First-principles data

hexagonal palladium silicide (P$\bar{6}$2m), solute K atoms, Δμ$_i$ ≤ 0 and vacancy E$_f$ ≥ 0 as the only bounds on the rich limits, no limits from other compounds; PBEsol on r²SCAN geometries (remark: the same calculation in r2SCAN missed its lab check; this route is in doubt); Q (V_Pd mechanism, equilibrium, Pd-rich, from the most stable site) 3.64 eV; activation energy for Pd-vacancy-mediated diffusion at equilibrium under Si-rich conditions, referenced to the most stable site 1.42 eV